DFT results

MEAM (force field) gives intermetallic Mn2Fe3Co2 (C2/m, monoclinic) a VRH shear modulus G of 56.90 GPa, a Hill-averaged Young's modulus of 154.2 GPa, a ν (Hill average) of 0.355, a longitudinal wave velocity of the polycrystalline aggregate of 5.618 km/s, a transverse sound velocity v_t of the polycrystalline aggregate of 2.660 km/s and a Debye temperature from elastic wave velocities of 392.9 K.